Simulation summary

formula, space group, system, functional, theoretical widest band gap in the vicinity of the Fermi level [eV], theoretical ε(lowest unoccupied) − ε(highest occupied) [eV], cell spin magnetic moment [Bohr magnetons], max. atomic spin moment ms [Bohr magnetons]
InMn2CuSe4, I-42m, "neutral Mn-on-Se antisite defect, calculated in a cell of 32 atoms", hybrid DFT (HSE06), 0.363, 0.278, 5, 4.456